Calculated properties

r²SCAN run on monoclinic Ge2 Ni2 Pd1 (Pm) finished: real part of the dielectric function at 633 nm = -2.5, imaginary permittivity ε″ at 633 nm = 19